Formula  Space group  Functional  net spin moment [μB per atom]
tetragonal intermetallic Hf$_{2}$Fe$_{2}$In  P4/mbm  DFT-r2SCAN  0.69
rhombohedral TlAgO$_{2}$ (thallium silver oxide)  R$\bar{3}$m  r2SCAN+rVV10  0.00
tetragonal intermetallic Th$_{3}$Zn$_{2}$Sn$_{4}$  I$\bar{4}$2d  DFT-r2SCAN  0.00
rhombohedral K1 N2 O6 Rb1  R3m  DFT-r2SCAN  0.00